According to HSEsol, Li2TiWO6 [R3] (at 9 GPa) has a calculated smallest direct gap of 5.007 eV.
According to PBE+D3(BJ), AlNO4 [P3221] has a calculated smallest direct gap of 5.671 eV.